Relaxed structures from a DFT study of the gas-phase protolysis MoF5 + HCOOH → Mo(HCOO)F4 + HF

They can include metastable forms and fragments. Learned potentials proposed many of the starting structures.

A free molecule (1 C, 4 F, 1 H, 1 Mo and 2 O atoms, doublet), relaxed in ωB97X-D3(BJ):
9
pbc="F F F"
Mo 0.412 0.67 -0.412
F 2.204 0.796 -0.263
F -0.584 1.837 -1.357
F 0.196 1.711 1.126
F 0.6 -0.415 -1.922
O -1.366 -0.337 0.053
C -0.735 -1.195 0.735
H -1.245 -2.027 1.245
O 0.519 -1.04 0.795

The reactants' complex (1 C, 5 F, 2 H, 1 Mo and 2 O atoms, doublet), relaxed in ωB97X-D3(BJ):
11
pbc="F F F"
Mo -0.611 0.311 -1.065
F 0.333 1.204 -2.381
F -0.858 1.826 -0.095
F -2.139 0.339 -2.068
F -1.531 -0.631 0.378
F 0.053 -1.303 -1.562
O 1.181 0.256 0.172
C 1.322 -0.217 1.305
H 2.303 -0.158 1.802
O 0.41 -0.801 2.009
H -0.463 -0.826 1.505
